DFT results

formula	symmetry	case	functional	remark	static dielectric constant ε<sub>0</sub>	experiment
tetragonal K<sub>2</sub>SrSnTe<sub>4</sub>	I-42m	-	DFT-PBEsol	doubtful	11.8	-
RbMgH2F	P4/mmm	-	DFT-PBEsol	-	8.5	-
t-hafnium oxide	-	(100) biaxial strain, ε = -1.2%	DFT-PBEsol	doubtful: two programs disagree under PBEsol	88.0	unstrained HfO2 (phase not stated): static permittivity 25 (298 K)
ScGaAl2N4	Pmm2	-	DFT-r2SCAN	-	9.8	-
tetragonal HgZn<sub>4</sub>STe<sub>4</sub>	I-4	-	DFT-PBEsol	doubtful	13.3	-
CsY2TlSe4	P-6m2	-1% uniaxial strain along [0001]	DFT-r2SCAN	-	14.1	-
tetragonal CsRbBr<sub>2</sub>F<sub>2</sub>	I4mm	at 4 gigapascals	DFT-r2SCAN	-	6.8	-
tetragonal Fr<sub>2</sub>NaGaCl<sub>5</sub>F	I4mm	-	DFT-r2SCAN	-	9.2	-
tetragonal SrAc<sub>2</sub>S<sub>2</sub>H<sub>4</sub>	I4/mmm	-	SOGGA	-	13.4	-
monoclinic SrPb<sub>5</sub>Te<sub>6</sub>	C2/m	at 4.5 gigapascals	DFT-r2SCAN	doubtful	64.2	-
monoclinic MgHfSiO<sub>5</sub>	Cc	at 4 gigapascals	DFT-r2SCAN	-	10.2	-
hexagonal Al<sub>5</sub>C<sub>3</sub>N	P6<sub>3</sub>mc	(0001) biaxial strain, ε = +1%	DFT-PBEsol	-	15.8	-
rhombohedral HgSnF<sub>6</sub>	R-3	at the lattice parameters of HgPbF<sub>6</sub>	DFT-PBEsol	-	7.0	-
Cs2CaCl2I2	I4/mmm	-1.5% uniaxial strain along [100]	DFT-PBEsol	-	6.7	-
rhombohedral YCa<sub>2</sub>SbO<sub>6</sub>	R3	-	DFT-PBEsol	-	14.4	-
rhombohedral Y<sub>2</sub>In<sub>2</sub>AlN<sub>5</sub>	R-3m	applied [0001]–[11-20] shear of +3%	DFT-PBEsol	-	38.6	-
trigonal CsZnScF<sub>6</sub>	P312	-	DFT-PBEsol	-	6.4	-
orthorhombic KNa<sub>2</sub>ZnH<sub>5</sub>	Immm	(001) biaxial strain, ε = -1.5%	DFT-r2SCAN	-	13.3	-
orthorhombic K<sub>2</sub>Li<sub>2</sub>TiSe<sub>4</sub>	C222	applied [100]–[001] shear of +2.25%	r2SCAN+D3(BJ)-ATM	-	9.4	-
Al2BP2As	P3m1	-	DFT-PBEsol	doubtful	11.3	-
monoclinic Ba<sub>3</sub>SrH<sub>6</sub>Br<sub>2</sub>	Cm	-	DFT-r2SCAN	-	11.1	-
tetragonal ZnHfN<sub>2</sub>	I-42d	(001) biaxial strain, ε = +0.8%	DFT-r2SCAN	-	11.4	-
monoclinic K<sub>2</sub>NaH<sub>2</sub>F	Cm	(001) biaxial strain, ε = -2.4%	DFT-PBEsol	-	16.7	-
rhombohedral Ba<sub>3</sub>La<sub>4</sub>O<sub>9</sub>	R3	-	DFT-r2SCAN	-	28.9	-